Simulation summary

Task: estimate the r²SCAN+rVV10 result for BiYLaAs (space group R3m).
Answer: compression modulus 66 GPa

Task: estimate the r²SCAN+U+rVV10 result for FeFr2Cl6 (space group Fm-3m).
Answer: formation enthalpy -1.5 eV/atom